Computed values

compound, space group, case, theory, remark, result
β-Ga2O3 (space group C2/m) doped with 9.5×10²⁰ cm⁻³ Nb substituting for 2.5% of the Ga, -, "periodic array of neutral dopants, site beside 6 O, at the undoped r2SCAN lattice, site symmetry m, no spin-orbit coupling", LAK on r2SCAN geometries, "not checked against measurements; dopant states pin the Fermi level, so the carrier count is an estimate", "band velocity relative to the undoped band's (corrected for the array's band folding, conduction band, at the level that 0.5 electrons per dopant would reach) 0.98; spectral weight kept by the unfolded band (conduction band, at the level that 0.5 electrons per dopant would reach) 97 %; share of the band on Nb (conduction band, at the level that 0.5 electrons per dopant would reach) 1.0 %; share of the band on the replaced atom before doping (conduction band, at the level that 0.5 electrons per dopant would reach) 1.4 %"
Ga2O3 in the amorphous phase, -, "O atom (neighbours Ga at 1.80 Å (which has 4 O), Ga at 1.89 Å (6 O), Ga at 2.14 Å (6 O)), defect-free, quenched sample 4, 1 eV broadening, energy scale calibrated to ZnO's measured peak", r2SCAN with half a core hole, not checked against measurements; a learned potential made the glass, peak cross-section of the O K-edge absorption (1st of 3 peaks) 1.19 Mb; peak cross-section of the O K-edge absorption (2nd of 3 peaks) 1.22 Mb; peak cross-section of the O K-edge absorption (3rd of 3 peaks) 0.70 Mb
Mo5Si3, "I4/mcm, No. 140", C_i center, RPBE + defect scattering theory, not checked against measurements, residual resistivity in the dilute limit (averaged over directions) 34.3 μΩ cm per at.%
clean monoclinic HfO2(-111) surface, -, "one impact of a neutral 5 eV H atom, incident along the normal, aimed at a point 0.1 Å from the highest Hf atom, on a line that passes 1.69 Å from O at the top and 0.10 Å from Hf 0.9 Å below the top, slab at 0 K, depths below the host's highest atom, negative above it", r2SCAN molecular dynamics, "one trajectory, not a mean", depth of the projectile (at 12.5 fs) -1.02 Å; depth of the projectile (at 14.5 fs) -1.63 Å; depth of the projectile (at 16.5 fs) -2.24 Å; depth of the projectile (at 18.6 fs) -2.85 Å
GaS monolayer on a polar α-In2Se3 monolayer, -, "2×2 on √3×√3 cells, rotated by 30°, the polar layer strained to fit, the polar layer's dipole towards GaS, which lies on its fourfold side", optB86b-vdW, not checked against measurements, interlayer binding energy 15.24 meV/Å²; interlayer spacing between the facing atomic planes 3.380 Å; electrostatic potential step (vacuum above minus below) 1.175 V
F on O's site in a stack of amorphous Ta2O5 between TiN(001) electrodes, -, "2.0 Å from the electrode's outer plane at interface 1, at a site bonded to 2 Ta + 1 Ti, 8.6×10¹³ per cm²", LAK, one site in one model; includes another atom's leaving its site, number of Bader electrons that the electrode gains from the defect 0.43; Bader charge of the F atom -0.81 e
O impurity in the Σ5 (001) twist GB of fcc Cu, -, one solute atom per 0.64 nm², PBEsol, only its sign in r2SCAN was checked against measurements, Rice-Wang change in the work of separation per solute atom (negative if embrittling) (solute at its most stable site on either fracture surface) -1.59 eV
ZrSi2, "Cmcm, No. 63", "off-center F on the Si site, the 4c Si site whose nearest neighbor is Si at 2.60 Å", PBEsol, not checked against measurements, "formation energy relative to that of F's most stable site (extreme Zr-rich limit, where a native defect costs no energy) 0.11 eV; formation energy relative to that of F's most stable site (extreme Si-rich limit, where a native defect costs no energy) 1.45 eV; formation energy relative to that of F's most stable site (chemical potentials midway between their two extremes) 0.11 eV"
2×1-reconstructed clean Ge(001), -, "reaction PH3(g) → PH2* + H* (dissociative adsorption; PH2 goes to the Ge atom and H to the Sn atom) at neighbouring atoms of two dimers in one row (bare Ge and bare Sn), 2.56 nm² cell", r2SCAN+rVV10, -, length of the new P-Ge bond in the product 2.35 Å; length of the new H-Sn bond in the product 1.72 Å
"TiSi2(131) surface step CH2OH(ad) → HCHO(ad) + H(ad) (Strukturbericht C54, Si/Ti-terminated, cell edges a < b < c)", -, -, RPBE//rev-vdW-DF2, -, activation barrier from the adsorbed reactant 0.54 eV
CH3CNCH(a) → CH2CNCH(a) + H(a) on the Ir(111) facet, -, -, harmonic transition-state theory on optB88-vdW//rev-vdW-DF2, the same calculation in rev-vdW-DF2 missed its lab check on barriers, "log10 of the forward rate constant in s⁻¹ (200 °C) 6.6; log10 of the forward rate constant in s⁻¹ (300 °C) 7.7; log10 of the forward rate constant in s⁻¹ (400 °C) 8.5; log10 of the backward rate constant in s⁻¹ (300 °C, per site at unit coverages) 7.1"
LaSi2, "I4_1/amd, No. 141", "migration of a lattice Si atom into a neighboring V_Si site, 2.44 Å jump with fractional vector -0.5, 0, 0.08", RPBE, not checked against measurements, energy barrier 0.40 eV
bare TiN(100), -, "tricarbonyl(trimethylenemethane)ruthenium adsorbed on a full inhibitor layer of hexanethiol (bound by HexSH → C6H13S* + ½ H2; 5.6 per nm²), less one molecule per cell,, 1.78 nm² cell, gas at 10 Pa", transition-state theory on rev-vdW-DF2//r2SCAN+rVV10, not checked against measurements; its electronic state is in doubt; with estimated vibrations, "log10 of the equilibrium fractional coverage by the intact molecule, ignoring reactions (250 °C) -9.7"
bond scission in MoO(NH)(OH)Cl2* to give MoO(OH)Cl2* and NH* on a β-Mo2N(001) slab terminated by Mo and N atoms, -, -, optB88-vdW//rev-vdW-DF2, "the same calculation in rev-vdW-DF2 missed its lab check; a lower path, on which other bonds change too, may exist; a much lower path may exist", activation barrier from the adsorbed reactant 1.44 eV
HfZrO4, "Pc, No. 7", "C_O-C_O associate, polar orthorhombic phase, Hf and Zr in alternate (001) planes, charge -2, at a 4-fold site of O and a 3-fold site of O, C1 symmetry, local vibrational mode: the highest of 2, mainly a stretch of C-C", r²SCAN, "its lab check passed, but had no case like this", harmonic wavenumber 1001 cm-1; harmonic wavenumber (¹³C in place of ¹²C at both of the defect's C) 962 cm-1
GaAs, -, "O_As center, charge +1", r²SCAN, "such values missed their lab check, which had only other elements; one k-point can split like atoms by about 0.3 eV", initial-state Ga 2p binding-energy shift from the perfect crystal (mean over 3 atoms 2.0 Å from the defect's centre) 0.80 eV; initial-state Ga 2p binding-energy shift from the perfect crystal (one atom 3.4 Å from the defect's centre) 0.90 eV; initial-state Ga 2p binding-energy shift from the perfect crystal (mean over 2 atoms 4.3 Å from the defect's centre) 0.09 eV
Rh, "Fm-3m, No. 225", "self-supporting film (orientation (111), thickness 1.76 nm), 8 atomic layers, 300 K, current along [10-1]", r²SCAN, "not checked against measurements; the relaxation wasn't fully converged; magnetic here, unlike the bulk, perhaps spuriously; its moments are unsure; functionals differ widely on its moments", ballistic conductance per width (Fermi level shifted by -0.2 eV) 44.1 G₀/nm; ballistic conductance per width (Fermi level shifted by -0.1 eV) 41.7 G₀/nm; ballistic conductance per width (Fermi level shifted by +0.1 eV) 41.1 G₀/nm; ballistic conductance per width (Fermi level shifted by +0.2 eV) 40.6 G₀/nm
bare Mo(110) surface, -, "tricarbonyl(trimethylenemethane)ruthenium adsorbed on a full inhibitor layer of butylphosphonic acid (bound by BuPO3H2 → PC4H10O3* + ½ H2; 5.9 per nm²), less one molecule per cell,, 1.54 nm² cell", r2SCAN+rVV10, not checked against measurements; the reference layer relaxed to a lower form, molecular adsorption energy (negative if bound) -0.40 eV
α-AlF3(01-12) with an added AlF3 monomer, -, "reaction Al(SCH3)2* + F* → AlF(SCH3)2(g) at the added Al atom (originally bonded to 5 F), 1.92 nm² cell", r2SCAN+rVV10, not checked against measurements, desorption energy of the etch product 3.85 eV
clean Ge(001)-(2×1) under +1.5% biaxial strain, -, "reaction BH3(g) → BH2* + H* (dissociative adsorption) at the two atoms of one dimer (bare Ge and bare Ge), 2.64 nm² cell", r2SCAN+rVV10, other bonds change too, length of the new B-Ge bond in the product 1.99 Å; length of the new H-Ge bond in the product 1.55 Å
OH-terminated amorphous SiO2 (4.1 OH nm⁻²), -, "reaction O-H* + HfCpCl3 → O-HfCl3* + CpH (HfCpCl3 = trichloro(cyclopentadienyl)hafnium) at a full inhibitor layer of bis(dimethylamino)dimethylsilane (bound by SiMe2(NMe2)2 + H* → SiC4H12N* + C2H7N; 2.1 per nm²), less one molecule per cell,, 1.45 nm² cell", r2SCAN+rVV10, one patch of a glass that a learned potential made; the reference layer relaxed to a lower form; the slab has a lower form, reacting H-C distance at the transition state 1.34 Å; reacting Hf-O distance at the transition state 2.16 Å; reacting O-H distance at the transition state 1.32 Å; reacting Hf-C distance at the transition state (shortest of 5) 2.49 Å; reacting Hf-C distance at the transition state (longest of 5) 3.35 Å
Si, -, "Ni_Si center, charge -1, spin 1/2, about Cs symmetry, nucleus: Si with 4 Si at 2.36 to 2.39 Å, 3.86 Å from the atom with the most spin, mean of 2 alike", HSE06, not the lowest state that a search found; the ground state is unsure, net spin on the atom (in its Voronoi cell) -0.003 electrons; net s spin on the atom (in its PAW sphere) -0.001 electrons; net p spin on the atom (in its PAW sphere) -0.004 electrons; net d spin on the atom (in its PAW sphere) 0.001 electrons
reaction Cu(acac)2* → Cu(CH3C(O)CHC(CH2)O)(acac)* + H* on Al-terminated θ-CuAl2(001) precovered with 21.9 Cu per nm², -, "1.83 nm² cell, acac: acetylacetonate", optB88-vdW//rev-vdW-DF2, "the same calculation in rev-vdW-DF2 missed its lab check on clean surfaces' barriers; counts from the reactant's rearranged layer; the top may be too high, as its layer is in a higher form than the reactant's; the layer is metastable", energy of the transition state relative to the gas-phase reactant -2.58 eV
"H transfer from adsorbed H2O to adsorbed acac, giving Hacac* + OH*, on Ru(10-11)", -, "Hacac: acetylacetone (enol), acac: acetylacetonate", rev-vdW-DF2, the saddle is mainly another motion than the bond's breaking, O-H distance in the transition state (breaking bond) 1.52 Å; O-H distance in the transition state (forming bond) 1.03 Å; magnitude of the transition state's imaginary frequency (rigid slab) 110 cm-1; net Bader charge on the adsorbate in the transition state -1.11 e; zero-point correction to the forward barrier 0.01 eV
surface step SiH4* + Br* ⟶ SiH3* + HBr* on tetragonal WSi2(112) terminated by Si, -, -, RPBE//rev-vdW-DF2, -, activation barrier from the separately adsorbed reactants 1.54 eV
gaseous ZrCl(OH)2⁻, -, "singlet, anion of: chlorodihydroxozirconium", PBE0-D3(BJ)//ωB97X-D3(BJ), -, electronic energy of the triplet relative to the singlet 0.40 eV
gas-phase reaction Sn(vinyl)4 → Sn(vinyl)3 + vinyl, -, -, r2SCAN-D4//PBE0-D3(BJ), not checked against measurements, bond dissociation enthalpy at 298 K 285.1 kJ/mol
an isolated pair of neutral O and Zn atoms, -, "lowest electronic state found, relative to the separate atoms", scalar-relativistic CCSD(T), not checked against measurements, interaction energy (1.5 Å apart) -0.651 eV; interaction energy (1.6 Å apart) -1.289 eV
AlN, P63mc, "ordered alloy with Ga on 1 of 8 Al sites, wurtzite structure, neutral Al7GaN8 cell of symmetry P3m1, in shear on (10-10) along [-12-10], other stresses relaxed", RPBE, -, true shear stress (at 21% shear strain) 17.9 GPa; true shear stress (at 24.5% shear strain) 18.3 GPa; true shear stress (at 26.2% shear strain) 18.0 GPa; true shear stress (at 28% shear strain) 17.4 GPa
α-Al2O3, "R-3c, No. 167", "W_i center, charge +1, spin 1/2, about Ci symmetry, nucleus: Al with 6 O at 1.83 to 2.01 Å, 2.86 Å from the atom with the most spin, mean of 2 alike", DD-PBE0 on HSE06 geometries, "the sign means little, as η is near 1", quadrupole coupling eQVzz/h of ²⁷Al -2.99 MHz
the aqueous reaction H3PO4 + Ga(OH)2(AsH2)(H2O) → P(O)(OH)2(OGa(OH)2(H2O)) + AsH3, -, "undissociated molecules at 1 mol/L in pure water, no explicit solvent", ωB97M-V/C-PCM//B3LYP-D4, checked against only a few measurements, Gibbs energy of reaction at 25 °C -44.6 kJ/mol
one Cl atom on free-standing graphene with a single C vacancy, -, -, rev-vdW-DF2 on r2SCAN+rVV10 geometries, "r2SCAN+rVV10 missed the one such barrier measured; partly strain, at r2SCAN+rVV10's lattice constant", energy relative to the free atom (at the transition state for passing through) 0.96 eV; energy relative to ½ Cl2 (at the transition state for passing through) 2.37 eV